When Ca2Sc2O5 (P4/mmm) is calculated with DFT-PBEsol (remark: doubtful), the hole effective mass (harmonic mean over directions) is 1.120 m₀.